First-principles data

* Ir2SbSn (Pmc21, no. 26): r²SCAN states at the Fermi level per eV per atom of its element (Ir 5d) 0.25, states at the Fermi level per eV per atom of its element (Sn 5s) 0.028, states at the Fermi level per eV per atom of its element (Sn 5p) 0.12, states at the Fermi level per eV per atom of its element (Sb 5s) 0.035, states at the Fermi level per eV per atom of its element (Sb 5p) 0.17
* Sc4GeN2S (P-6m2): r²SCAN states at the Fermi level per eV per atom of its element (Sc 3d) 0.50, states at the Fermi level per eV per atom of its element (Ge 4s) 0.009, states at the Fermi level per eV per atom of its element (Ge 4p) 0.15, states at the Fermi level per eV per atom of its element (N 2p) 0.023, states at the Fermi level per eV per atom of its element (S 3p) 0.032
* NASICON O12P3Ti2: r²SCAN states at the Fermi level per eV per atom of its element (Ti 3d) 0.031, states at the Fermi level per eV per atom of its element (P 3p) 0.004, states at the Fermi level per eV per atom of its element (O 2p) 0.60
* LaMg4Sc (F-43m, no. 216): r²SCAN states at the Fermi level per eV per atom of its element (La 5d) 1.42, states at the Fermi level per eV per atom of its element (La 4f) 0.19, states at the Fermi level per eV per atom of its element (Sc 3d) 2.40
* NbPd5Ti6 (Immm, no. 71): r²SCAN states at the Fermi level per eV per atom of its element (Ti 3d) 1.45, states at the Fermi level per eV per atom of its element (Nb 4d) 0.33, states at the Fermi level per eV per atom of its element (Pd 4d) 0.34
* BaPd2Sb2 (P21/m): r2SCAN+rVV10 states at the Fermi level per eV per atom of its element (Ba 5d) 0.43, states at the Fermi level per eV per atom of its element (Pd 4d) 0.32, states at the Fermi level per eV per atom of its element (Sb 5s) 0.046, states at the Fermi level per eV per atom of its element (Sb 5p) 0.53
* Zr6VGa2 (P-62m): r²SCAN states at the Fermi level per eV per atom of its element (Zr 4d) 0.94, states at the Fermi level per eV per atom of its element (V 3d) 0.58, states at the Fermi level per eV per atom of its element (Ga 4s) 0.015, states at the Fermi level per eV per atom of its element (Ga 4p) 0.32
* Ca4IrGa12 (Im-3m): r²SCAN states at the Fermi level per eV per atom of its element (Ca 3d) 0.45, states at the Fermi level per eV per atom of its element (Ir 5d) 0.75, states at the Fermi level per eV per atom of its element (Ga 4s) 0.058, states at the Fermi level per eV per atom of its element (Ga 4p) 0.41
* AgAuIrLa2 (P4/nmm, no. 129): r²SCAN states at the Fermi level per eV per atom of its element (La 5d) 0.73, states at the Fermi level per eV per atom of its element (La 4f) 0.073, states at the Fermi level per eV per atom of its element (Ir 5d) 0.14, states at the Fermi level per eV per atom of its element (Ag 4d) 0.047, states at the Fermi level per eV per atom of its element (Au 5d) 0.067
* EuPd3 (Pm-3m): r²SCAN states at the Fermi level per eV per atom of its element (Eu 5d) 0.45, states at the Fermi level per eV per atom of its element (Eu 4f) 3.86, states at the Fermi level per eV per atom of its element (Pd 4d) 0.39
* Cd7Sc (Cmcm, no. 63): r²SCAN states at the Fermi level per eV per atom of its element (Sc 3d) 1.47, states at the Fermi level per eV per atom of its element (Cd 4d) 0.006
* ThCr2Si2-type As2CeNi2: r²SCAN states at the Fermi level per eV per atom of its element (Ce 5d) 0.30, states at the Fermi level per eV per atom of its element (Ce 4f) 0.46, states at the Fermi level per eV per atom of its element (Ni 3d) 0.35, states at the Fermi level per eV per atom of its element (As 4s) 0.022, states at the Fermi level per eV per atom of its element (As 4p) 0.17